First-principles data

Task: estimate the SevenNet-l3i5 (machine-learned potential) result for Sn substituting for In (site 4 of 4) in In4AlAsSb4 (P1) (1 in 12).
Answer: energy of substitution 0.5 eV

Task: estimate the DFT (PBEsol) result for Hf₂Sb (001) (No. 139) (9.4 Å thin film).
Answer: vacuum work function 4.2 eV